DFT results

We ran DFT (PBEsol) on CoPt$_3$Ni$_2$Cu$_6$ intermetallic (Pmm2, #25) (+1.2% biaxial strain in the (100) plane) and found that its density of states within about 0.4 eV of the Fermi level is 0.820 states/eV per atom, its spin polarisation near the Fermi level is -22.31 %, its largest spin moment on one atom is 1.616 μB, its energy relative to the unstrained cell is 3.275 meV/atom and its mean in-plane stress, positive in tension is 3.826 GPa.